Calculated properties

- MgO (Fm-3m), Al on Mg's site next to Li on Mg's site, charge 0, atom: Al with 6 O at 1.93 to 2.02 Å, part of the defect: HSE06 ΔSCF on r2SCAN geometries (remark: such values missed their lab check, which had only other elements) Al 2p binding energy minus that of aluminum substituting for magnesium in charge state +1 -0.42 eV
- wurtzite AlN (P63mc), O on N's site next to Sc on Al's site, charge -1, atom: Al with 1 O at 1.77 Å and 3 N at 1.87 to 1.91 Å, 1.8 Å from the defect: r2SCAN ΔSCF (remark: such values missed their lab check, which had only other elements) Al 2p core-level shift relative to the perfect crystal -0.23 eV, initial-state component of the aluminum 2p XPS chemical shift, referenced to the defect-free host -0.18 eV, core-hole screening component of the aluminum 2p XPS chemical shift vs. the defect-free crystal -0.05 eV